First-principles data

formula  case  functional  remark  core-level C 1s binding-energy shift (relative to C bonded to 3 H and C in gaseous Ru(EtCp)2, after adding the adsorbate-free surface's work function) [eV]  initial-state part of the C 1s shift (relative to C bonded to 3 H and C in gaseous Ru(EtCp)2, after adding the adsorbate-free surface's work function) [eV]  final-state (screening) part of the C 1s shift (relative to C bonded to 3 H and C in gaseous Ru(EtCp)2, after adding the adsorbate-free surface's work function) [eV]
bare Ru(0001)  C atom (bonded to 3 H and C; one of 2 alike) of intact adsorbed Ru(EtCp)2, coverage 0.99 per nm²  r2SCAN ΔSCF on r2SCAN+rVV10 geometries  not checked against measurements; at best metastable, as a reacted form is lower  -0.25  1.46  -1.71